First-principles data

The reaction O-H* + Ru(PhEt)(Et-chd) → O-Ru(Et-chd)(PhEt·H)* (Ru(PhEt)(Et-chd) = (1-ethyl-1,4-cyclohexadiene)(ethylbenzene)ruthenium) on a-WO3 surface (4.1 OH nm⁻²) representing the native oxide of tungsten (1.46 nm² cell, gas at 10 Pa) was studied in transition-state theory on r2SCAN+rVV10 (remark: this method missed its lab check on sticking probabilities; a lower path may exist; an electron probably moves on adsorption; crowded by its periodic images; one patch of a glass that a learned potential made; the adsorbed molecule is an ion; the path runs on past a lower product; the product can fall back, so it assumes a further step that takes 1 s; with estimated vibrations), where its log10 of net reaction events per site per second at 150 °C, disregarding competing reactions equals -3.7, its log10 of net reaction events per site per second at 250 °C, disregarding competing reactions equals -3.3, its log10 of net reaction events per site per second at 350 °C, disregarding competing reactions equals -4.7 and its log10 of net reaction events per site per second at 450 °C, disregarding competing reactions equals -6.1.
Within r2SCAN+rVV10, the reaction [C6H6N]* + ZrCl4 → Cl* + [C6H6N]ZrCl3 at a full inhibitor layer of aniline (bound by aniline → C6H6N* + ½ H2; 4.5 per nm²), less one molecule per cell, on bare (100) face of TiN (1.78 nm² cell) (remark: not checked against measurements; in the adsorbed product the ligand only bridges to the surface; its electronic state is in doubt) is found to have a reaction energy to the adsorbed products, relative to the separated reactants of -1.21 eV.